Computed values

Compound	Symmetry	Functional	Result
MgY3N	Pmmm	HSE06 hybrid DFT	atomic volume 23.7 Å3/atom
tetragonal NiAl2	I4/mcm	WC	near-Fermi-level density of states (DOS, window half-width ≈ 0.2 eV) 0.404 states/eV per atom